First-principles data

| Crystal | Symmetry | Case | Method | Remark | Lowest principal value of the elastic dipole (positive if it expands the crystal) (charge +1, Fermi level at the valence band top) [eV] | Middle principal value of the elastic dipole (positive if it expands the crystal) (charge +1, Fermi level at the valence band top) [eV] | Highest principal value of the elastic dipole (positive if it expands the crystal) (charge +1, Fermi level at the valence band top) [eV] |
|---|---|---|---|---|---|---|---|
| α-Al2O3 | R-3c | vacancy of O next to a vacancy of O, in its lowest form at each charge | HSE06 | the supercell may bias an open shell's anisotropy; not checked against measurements | -5.4 | -1.8 | 6.5 |